DFT results

At the DFT-r2SCAN level, the Mg-vacancy pair (Mg$_{\mathrm{Hf}}$–V$_{\mathrm{O}}$) in m-HfO$_{2}$ (O site surrounded by 3 Hf atoms averaging 2.08 Å away, m$_{tot}$(q = +1) = 1 μB, m$_{tot}$(q = 0) = 0 μB) (remark: one charge is never the lowest (negative U); from an extrapolated curve; such values missed their lab check) shows a ΔE$_{rel}$ at q = +1, initial geometry q = 0 of 1.00 eV and a Huang–Rhys factor on the q = +1 potential energy surface, starting from the q = 0 structure of 33. According to DFT-r2SCAN, the Bi-Te pair (Bi$_{\mathrm{Si}}$–Te$_{\mathrm{Si}}$) in Si (net magnetization 1 μB (q = +2), 0 μB (q = +1)) (remark: one charge is never the lowest (negative U); it has rearranged away from the named sites; the pair isn't bound at some charges; one charge would lose its carrier to a band; from an extrapolated curve; such values missed their lab check) has a ΔE$_{rel}$ at q = +2, initial geometry q = +1 of 0.34 eV and a Huang–Rhys factor on the q = +2 potential energy surface, starting from the q = +1 structure of 54. According to DFT-HSE06, Ru in an interstitial position (Ru$_{\mathrm{i}}$) in 4H-SiC in P6$_{3}$mc (M$_{tot}$ = 1 μ_B at q = +1, M$_{tot}$ = 0 μ_B at q = 0, metastable state at q = +1) (remark: one charge is never the lowest (negative U); such values missed their lab check) has a ΔE$_{rel}$ at q = +1, initial geometry q = 0 of 0.42 eV, a Huang–Rhys factor on the q = +1 potential energy surface, starting from the q = 0 structure of 7.7, an accepting-mode phonon energy ħΩ for charge state +1, along the +1/0 configuration coordinate of 48 meV, a ΔE$_{rel}$ at q = 0, initial geometry q = +1 of 0.48 eV, a Huang–Rhys factor on the q = 0 potential energy surface, starting from the q = +1 structure of 8.1 and an accepting-mode phonon energy ħΩ for charge state 0, along the +1/0 configuration coordinate of 53 meV. At the HISS level, Ir on In's site in bixbyite In2O3 in Ia-3 (on the In site with 6 O neighbours at a mean 2.18 Å, net spin 3 μB at charge +3 and 2 μB at charge +2) (remark: such values missed their lab check) shows a ΔE$_{rel}$ at q = +3, initial geometry q = +2 of 0.79 eV, a Huang–Rhys factor on the q = +3 potential energy surface, starting from the q = +2 structure of 19, an accepting-mode phonon energy ħΩ for charge state +3, along the +3/+2 configuration coordinate of 36 meV, a ΔE$_{rel}$ at q = +2, initial geometry q = +3 of 0.85 eV, a Huang–Rhys factor on the q = +2 potential energy surface, starting from the q = +3 structure of 19 and an accepting-mode phonon energy ħΩ for charge state +2, along the +3/+2 configuration coordinate of 39 meV. At the DFT-r2SCAN level, N on O's site in θ-Al2O3 in C2/m (on the O site with 3 Al neighbours at a mean 1.79 Å, net spin 1 μB at charge 0 and 0 μB at charge -1, in a metastable form at charge -1) (remark: such values missed their lab check) shows a ΔE$_{rel}$ at q = 0, initial geometry q = -1 of 1.24 eV, a Huang–Rhys factor on the q = 0 potential energy surface, starting from the q = -1 structure of 17, an accepting-mode phonon energy ħΩ for charge state 0, along the 0/-1 configuration coordinate of 64 meV, a ΔE$_{rel}$ at q = -1, initial geometry q = 0 of 1.29 eV, a Huang–Rhys factor on the q = -1 potential energy surface, starting from the q = 0 structure of 17 and an accepting-mode phonon energy ħΩ for charge state -1, along the 0/-1 configuration coordinate of 68 meV. According to DFT-HSE06, a C-on-O substitution (C$_{\mathrm{O}}$) in ordered Hf$_{0.5}$Zr$_{0.5}$O$_{2}$ in Pc (O site, CN = 1 Hf + 2 Zr, ⟨d⟩ = 2.11 Å, M = 1 μB (q = +1) and 0 μB (q = 0), metastable geometry for q = +1) (remark: one charge is never the lowest (negative U); such values missed their lab check) has a ΔE$_{rel}$ at q = +1, initial geometry q = 0 of 1.12 eV, a Huang–Rhys factor on the q = +1 potential energy surface, starting from the q = 0 structure of 29, an accepting-mode phonon energy ħΩ for charge state +1, along the +1/0 configuration coordinate of 33 meV, a ΔE$_{rel}$ at q = 0, initial geometry q = +1 of 1.05 eV, a Huang–Rhys factor on the q = 0 potential energy surface, starting from the q = +1 structure of 28 and an accepting-mode phonon energy ħΩ for charge state 0, along the +1/0 configuration coordinate of 31 meV. According to DFT-r2SCAN, a Sb-on-Y substitution (Sb$_{\mathrm{Y}}$) in cubic Y$_{2}$O$_{3}$ (Y site surrounded by 6 O atoms averaging 2.28 Å away, m$_{tot}$(q = -1) = 1 μB, m$_{tot}$(q = -2) = 0 μB) (remark: one charge is never the lowest (negative U); such values missed their lab check) has a ΔE$_{rel}$ at q = -1, initial geometry q = -2 of 1.01 eV, a Huang–Rhys factor on the q = -1 potential energy surface, starting from the q = -2 structure of 34, an accepting-mode phonon energy ħΩ for charge state -1, along the -1/-2 configuration coordinate of 24 meV, a ΔE$_{rel}$ at q = -2, initial geometry q = -1 of 1.12 eV, a Huang–Rhys factor on the q = -2 potential energy surface, starting from the q = -1 structure of 35 and an accepting-mode phonon energy ħΩ for charge state -2, along the -1/-2 configuration coordinate of 26 meV. According to DFT-r2SCAN, a Na-on-Ga substitution (Na$_{\mathrm{Ga}}$) in GaAs (net magnetization 0 μB (q = 0), 1 μB (q = -1)) (remark: the spin is unsure; may be a broken-symmetry spin state; depends on the cell's size; from an extrapolated curve; such values missed their lab check) has a ΔE$_{rel}$ at q = 0, initial geometry q = -1 of 0.06 eV and a Huang–Rhys factor on the q = 0 potential energy surface, starting from the q = -1 structure of 8.2. At the DFT-r2SCAN level, the Hf-vacancy pair (Hf$_{\mathrm{Si}}$–V$_{\mathrm{N}}$) in β-Si$_{3}$N$_{4}$ in P6$_{3}$/m (N site, CN = 3 (Si), d$_{avg}$ = 1.73 Å, M = 0 μB (q = +3), 1 μB (q = +2), metastable at q = +2) (remark: one charge is never the lowest (negative U); one charge would lose its carrier to a band; from an extrapolated curve; such values missed their lab check) shows a ΔE$_{rel}$ at q = +3, initial geometry q = +2 of 1.30 eV. According to DFT-HSE06, Zn at a substitutional site (Zn$_{\mathrm{C}}$) in cubic diamond (C) (net magnetization 3 μB (q = +1), 2 μB (q = 0)) (remark: the spin is unsure; such values missed their lab check) has a ΔE$_{rel}$ at q = +1, initial geometry q = 0 of 0.18 eV, a Huang–Rhys factor on the q = +1 potential energy surface, starting from the q = 0 structure of 2.7, an accepting-mode phonon energy ħΩ for charge state +1, along the +1/0 configuration coordinate of 67 meV, a ΔE$_{rel}$ at q = 0, initial geometry q = +1 of 0.19 eV, a Huang–Rhys factor on the q = 0 potential energy surface, starting from the q = +1 structure of 2.6 and an accepting-mode phonon energy ħΩ for charge state 0, along the +1/0 configuration coordinate of 71 meV. At the HISS level, a Ge-on-Si substitution (Ge$_{\mathrm{Si}}$) in orthorhombic Si$_{2}$N$_{2}$O in Cmc2$_{1}$ (net magnetization 0 μB (q = 0), 1 μB (q = -1)) (remark: one charge is never the lowest (negative U); from an extrapolated curve; such values missed their lab check) shows a ΔE$_{rel}$ at q = -1, initial geometry q = 0 of 2.26 eV and a Huang–Rhys factor on the q = -1 potential energy surface, starting from the q = 0 structure of 53. At the DFT-r2SCAN level, Mn on Ga's site next to interstitial H in wurtzite GaN in P63mc (net spin 4 μB at charge +1 and 5 μB at charge 0) (remark: such values missed their lab check) shows a ΔE$_{rel}$ at q = +1, initial geometry q = 0 of 0.59 eV, a Huang–Rhys factor on the q = +1 potential energy surface, starting from the q = 0 structure of 13, an accepting-mode phonon energy ħΩ for charge state +1, along the +1/0 configuration coordinate of 40 meV, a ΔE$_{rel}$ at q = 0, initial geometry q = +1 of 0.66 eV, a Huang–Rhys factor on the q = 0 potential energy surface, starting from the q = +1 structure of 14 and an accepting-mode phonon energy ħΩ for charge state 0, along the +1/0 configuration coordinate of 41 meV.